Calculations on TlGeON in Pca21, no. 29 with r2SCAN+rVV10 yield a mean atoms-in-molecules (AIM) basin volume for Tl of 27.4 Å3, a mean atoms-in-molecules (AIM) basin volume for Ge of 8.4 Å3, a mean atoms-in-molecules (AIM) basin volume for O of 15.2 Å3 and a mean atoms-in-molecules (AIM) basin volume for N of 14.1 Å3. With r2SCAN meta-GGA, we obtain for Au2AgMn in Fm-3m, no. 225 a mean atoms-in-molecules (AIM) basin volume for Mn of 11.5 Å3, a mean atoms-in-molecules (AIM) basin volume for Ag of 15.6 Å3 and a mean atoms-in-molecules (AIM) basin volume for Au of 20.6 Å3. With r2SCAN meta-GGA, we obtain for RhFeCaGe2 in I-4m2, no. 119 a mean atoms-in-molecules (AIM) basin volume for Ca of 13.3 Å3, a mean atoms-in-molecules (AIM) basin volume for Fe of 13.6 Å3, a mean atoms-in-molecules (AIM) basin volume for Rh of 20.3 Å3 and a mean atoms-in-molecules (AIM) basin volume for Ge of 20.1 Å3. Calculations on TcRb2Br6 in Fm-3m, no. 225 with r2SCAN+rVV10 yield a mean atoms-in-molecules (AIM) basin volume for Rb of 28.0 Å3, a mean atoms-in-molecules (AIM) basin volume for Tc of 13.7 Å3 and a mean atoms-in-molecules (AIM) basin volume for Br of 35.3 Å3. With r2SCAN meta-GGA, we obtain for AuPdNi in P4/nmm, no. 129 a mean atoms-in-molecules (AIM) basin volume for Ni of 10.8 Å3, a mean atoms-in-molecules (AIM) basin volume for Pd of 15.2 Å3 and a mean atoms-in-molecules (AIM) basin volume for Au of 17.2 Å3. With r2SCAN meta-GGA, we obtain for Mn3Si4 in I4/mmm, no. 139 a mean atoms-in-molecules (AIM) basin volume for Mn of 10.7 Å3 and a mean atoms-in-molecules (AIM) basin volume for Si of 11.0 Å3. Calculations on cubic titanium disulphide with r2SCAN meta-GGA yield a mean atoms-in-molecules (AIM) basin volume for Ti of 8.7 Å3 and a mean atoms-in-molecules (AIM) basin volume for S of 25.2 Å3. Calculations on SrAu3Al3 in Pmmn with r2SCAN meta-GGA yield a mean atoms-in-molecules (AIM) basin volume for Sr of 18.0 Å3, a mean atoms-in-molecules (AIM) basin volume for Au of 31.0 Å3 and a mean atoms-in-molecules (AIM) basin volume for Al of 9.0 Å3. Calculations on La3Fe4Ga4 in I-43m with r2SCAN meta-GGA yield a mean atoms-in-molecules (AIM) basin volume for La of 24.1 Å3, a mean atoms-in-molecules (AIM) basin volume for Fe of 15.1 Å3 and a mean atoms-in-molecules (AIM) basin volume for Ga of 23.4 Å3. Calculations on Ru2ScSi in P4/mmm, no. 123 with r2SCAN meta-GGA yield a mean atoms-in-molecules (AIM) basin volume for Sc of 8.8 Å3, a mean atoms-in-molecules (AIM) basin volume for Ru of 17.2 Å3 and a mean atoms-in-molecules (AIM) basin volume for Si of 12.9 Å3. Calculations on RuMg6Te2 in P-62m, no. 189 with r2SCAN meta-GGA yield a mean atoms-in-molecules (AIM) basin volume for Mg of 7.9 Å3, a mean atoms-in-molecules (AIM) basin volume for Ru of 58.0 Å3 and a mean atoms-in-molecules (AIM) basin volume for Te of 49.1 Å3. With r2SCAN+rVV10, we obtain for La5Si5I3 in C2/m, no. 12 a mean atoms-in-molecules (AIM) basin volume for La of 23.8 Å3, a mean atoms-in-molecules (AIM) basin volume for Si of 25.3 Å3 and a mean atoms-in-molecules (AIM) basin volume for I of 44.6 Å3. Calculations on Bi2PdBa7O2 in I4/mmm, no. 139 with r2SCAN+rVV10 yield a mean atoms-in-molecules (AIM) basin volume for Ba of 29.4 Å3, a mean atoms-in-molecules (AIM) basin volume for Pd of 47.0 Å3, a mean atoms-in-molecules (AIM) basin volume for Bi of 60.9 Å3 and a mean atoms-in-molecules (AIM) basin volume for O of 16.1 Å3. With r2SCAN+rVV10, we obtain for C4H8N4O2 in P-1, no. 2 a mean atoms-in-molecules (AIM) basin volume for C of 7.1 Å3, a mean atoms-in-molecules (AIM) basin volume for H of 3.2 Å3, a mean atoms-in-molecules (AIM) basin volume for O of 17.8 Å3 and a mean atoms-in-molecules (AIM) basin volume for N of 16.0 Å3. With r2SCAN meta-GGA, we obtain for V2ZrBaO8 in P-3m1, no. 164 a mean atoms-in-molecules (AIM) basin volume for Ba of 25.0 Å3, a mean atoms-in-molecules (AIM) basin volume for Zr of 10.2 Å3, a mean atoms-in-molecules (AIM) basin volume for V of 7.7 Å3 and a mean atoms-in-molecules (AIM) basin volume for O of 17.8 Å3. Calculations on Zn2Rh4MnTi in P4/mmm, no. 123 with r2SCAN meta-GGA yield a mean atoms-in-molecules (AIM) basin volume for Ti of 8.9 Å3, a mean atoms-in-molecules (AIM) basin volume for Mn of 10.2 Å3, a mean atoms-in-molecules (AIM) basin volume for Rh of 17.1 Å3 and a mean atoms-in-molecules (AIM) basin volume for Zn of 10.9 Å3. With r2SCAN meta-GGA, we obtain for La2Ru5B4 in Fmmm a mean atoms-in-molecules (AIM) basin volume for La of 19.7 Å3, a mean atoms-in-molecules (AIM) basin volume for Ru of 16.4 Å3 and a mean atoms-in-molecules (AIM) basin volume for B of 9.2 Å3. With r2SCAN meta-GGA, we obtain for ZnAgMg3 in Cmcm, no. 63 a mean atoms-in-molecules (AIM) basin volume for Mg of 9.6 Å3, a mean atoms-in-molecules (AIM) basin volume for Ag of 34.8 Å3 and a mean atoms-in-molecules (AIM) basin volume for Zn of 29.8 Å3. With r2SCAN meta-GGA, we obtain for Ti4C2SbTe in P-6m2, no. 187 a mean atoms-in-molecules (AIM) basin volume for Ti of 9.6 Å3, a mean atoms-in-molecules (AIM) basin volume for C of 14.5 Å3, a mean atoms-in-molecules (AIM) basin volume for Sb of 26.8 Å3 and a mean atoms-in-molecules (AIM) basin volume for Te of 25.8 Å3. With r2SCAN+rVV10, we obtain for C8H6Br2I3S6 in Cmcm, no. 63 a mean atoms-in-molecules (AIM) basin volume for C of 10.1 Å3, a mean atoms-in-molecules (AIM) basin volume for H of 6.7 Å3, a mean atoms-in-molecules (AIM) basin volume for S of 24.0 Å3, a mean atoms-in-molecules (AIM) basin volume for I of 47.2 Å3 and a mean atoms-in-molecules (AIM) basin volume for Br of 31.8 Å3. With r2SCAN meta-GGA, we obtain for Ir2Ni2Ti3 in C2/m, no. 12 a mean atoms-in-molecules (AIM) basin volume for Ti of 9.3 Å3, a mean atoms-in-molecules (AIM) basin volume for Ni of 13.7 Å3 and a mean atoms-in-molecules (AIM) basin volume for Ir of 20.5 Å3. Calculations on Ni4YSi in Cmmm, no. 65 with r2SCAN meta-GGA yield a mean atoms-in-molecules (AIM) basin volume for Y of 13.9 Å3, a mean atoms-in-molecules (AIM) basin volume for Ni of 13.1 Å3 and a mean atoms-in-molecules (AIM) basin volume for Si of 13.4 Å3. With r2SCAN meta-GGA, we obtain for LuLaO2 in R-3m, no. 166 a mean atoms-in-molecules (AIM) basin volume for La of 22.9 Å3, a mean atoms-in-molecules (AIM) basin volume for Lu of 12.1 Å3 and a mean atoms-in-molecules (AIM) basin volume for O of 12.6 Å3. With r2SCAN meta-GGA, we obtain for Y3Ag2Sn4 in C2/m a mean atoms-in-molecules (AIM) basin volume for Y of 17.8 Å3, a mean atoms-in-molecules (AIM) basin volume for Ag of 21.9 Å3 and a mean atoms-in-molecules (AIM) basin volume for Sn of 31.7 Å3.